| Compound | Space group | System | experiment | Theory | Result |
|---|---|---|---|---|---|
| beta-BaCu2S2 | - | - | - | AM05 | second-order elastic constant C33 122.4 GPa; second-order elastic constant C44 33.39 GPa; νH 0.285; vL (polycrystal) 4.623 km s⁻¹; vt (polycrystal) 2.536 km s⁻¹; θD from the mean sound velocity 317.6 K |
| TaWO4 (tantalum tungsten oxide) | I-4m2, no. 119 | - | - | GGA-PBEsol | second-order elastic constant C33 325.3 GPa; second-order elastic constant C44 44.00 GPa; νH 0.286 |
| MgCdPI | P3m1, no. 156 | - | - | PBE+D3(BJ) | second-order elastic constant C33 30.22 GPa; second-order elastic constant C44 1.16 GPa |
| ordered CdSe0.5Te0.5 | P-4m2, no. 115 | - | - | GGA-PBE | second-order elastic constant C33 50.12 GPa; second-order elastic constant C44 18.67 GPa; νH 0.347; vL (polycrystal) 3.274 km s⁻¹; vt (polycrystal) 1.584 km s⁻¹; θD from the mean sound velocity 165.1 K |
| In2GaAs3 (indium gallium arsenide) | I-4m2, no. 119 | using the In2GaP3 cell parameters | - | GGA-PBE | second-order elastic constant C33 114.5 GPa; second-order elastic constant C44 38.14 GPa; νH 0.352; vL (polycrystal) 4.628 km s⁻¹; vt (polycrystal) 2.214 km s⁻¹; θD from the mean sound velocity 255.2 K |
| rutile HfO2 | - | - | HfO2 (phase not stated): Poisson's ratio = 0.25 (bulk value) | AM05 | second-order elastic constant C33 482.8 GPa; second-order elastic constant C44 105.7 GPa; νH 0.297 |
| Mg3H4O5 | P-3m1, no. 164 | - | - | PBEsol+D3 | second-order elastic constant C33 158.1 GPa; second-order elastic constant C44 28.91 GPa; νH 0.248 |
| Y2AlN3 (yttrium aluminum nitride) | P-3m1, no. 164 | - | - | GGA-PBE | second-order elastic constant C33 363.0 GPa; second-order elastic constant C44 98.32 GPa |
| Cd3ZnS3Se | P3m1 | - | - | GGA-PBE | second-order elastic constant C33 94.98 GPa; second-order elastic constant C44 16.05 GPa; νH 0.345; vL (polycrystal) 4.104 km s⁻¹; vt (polycrystal) 1.998 km s⁻¹; θD from the mean sound velocity 227.1 K |
| Na2TaNbO6 (sodium tantalum niobium oxide) | R3, no. 146 | - | - | GGA-PBE | second-order elastic constant C33 193.9 GPa; second-order elastic constant C44 44.91 GPa |
| 2H-WTe2 | P63/mmc | - | - | rev-vdW-DF2 | second-order elastic constant C33 47.14 GPa; second-order elastic constant C44 21.31 GPa; νH 0.176 |
| HfS2 (hafnium sulfide) | P-3m1, no. 164 | using the HfSe2 cell parameters | - | rev-vdW-DF2 | second-order elastic constant C33 3.55 GPa; second-order elastic constant C44 4.33 GPa; νH 0.099 |
| In2GaP3 (indium gallium phosphide) | P3m1, no. 156 | - | - | r2SCAN meta-GGA | second-order elastic constant C33 148.1 GPa; second-order elastic constant C44 34.17 GPa; νH 0.272; HV (empirical estimate) 5.893 GPa; vL (polycrystal) 5.242 km s⁻¹; vt (polycrystal) 2.932 km s⁻¹ |
| InAl2P3 (indium aluminum phosphide) | I-4m2, no. 119 | using the InAl2As3 cell parameters | - | DFT-LDA | second-order elastic constant C33 87.16 GPa; second-order elastic constant C44 49.05 GPa |
| Si3Sn | P-4m2 | - | - | r2SCAN meta-GGA | second-order elastic constant C33 133.2 GPa; second-order elastic constant C44 62.46 GPa; νH 0.230; HV (empirical estimate) 7.832 GPa; vL (polycrystal) 6.419 km s⁻¹; vt (polycrystal) 3.801 km s⁻¹ |
| BaMg4Si3 (barium magnesium silicide) | P4/mmm, no. 123 | - | - | r2SCAN+rVV10 | second-order elastic constant C33 109.7 GPa; second-order elastic constant C44 52.24 GPa; νH 0.168; vL (polycrystal) 6.426 km s⁻¹; vt (polycrystal) 4.058 km s⁻¹; θD from the mean sound velocity 469.9 K |